Pb4SSeTe2 (I-4)
functional: PBEsol
electron effective mass m*: 0.46 m₀

Ba2O9SrTi3 (Cm), +3% shear, axes [001] and [100]
functional: r2SCAN
electron effective mass m*: 0.94 m₀